First-principles data

Q: What does ωB97X-D3(BJ) give for gaseous BCl2(hfac)⁺ (doublet, cation of: dichloro(hexafluoroacetylacetonato)borane)?
A: The B-Cl distance (center to ligand) is 1.856 Å, the B-O distance (center to ligand) is 1.442 Å, the Cl-B-Cl angle is 87 degrees, the Cl-B-O angle is 114 degrees and the O-B-O angle is 113 degrees.

Task: estimate the ωB97X-D3(BJ) result for the prereaction complex for the ligand exchange WHCl5(g) + BH3(g) → WH2Cl4(g) + BH2Cl(g) (multiplicity = 1).
Answer: B-Cl distance (bond that the reaction forms) 2.12 Å and B-Cl Mayer bond order (bond that the reaction forms) 0.53

Task: estimate the ωB97X-D3(BJ) result for the saddle point for the gas-phase BCl3 + PH3 → BCl2PH2 + HCl protonolysis reaction (along the singlet reaction coordinate).
Answer: B-Cl distance (breaking bond) 2.24 Å, B-Cl Mayer bond order (breaking bond) 0.59, H-P distance (breaking bond) 1.70 Å, H-P Mayer bond order (breaking bond) 0.47, B-P distance (forming bond) 1.96 Å and B-P Mayer bond order (forming bond) 0.95